MnPtGe in P63/mmc, No. 194, magnetic ordering: ferromagnetic by DFT (PBE) -> mean atomic volume 15.2 Å^3/atom